* 5-layer stack of WSe2 in AbA CaC BcB CbC BaB stacking, sites lettered from the bottom, anions in capitals: rev-vdW-DF2 with spin-orbit coupling (remark: not checked against measurements) V_2 − V_1 (mean electrostatic potential at each layer's atoms, layers numbered from the bottom) 61.2 mV, V_3 − V_2 (mean electrostatic potential at each layer's atoms, layers numbered from the bottom) 51.8 mV, V_4 − V_3 (mean electrostatic potential at each layer's atoms, layers numbered from the bottom) -0.1 mV, V_5 − V_4 (mean electrostatic potential at each layer's atoms, layers numbered from the bottom) -60.1 mV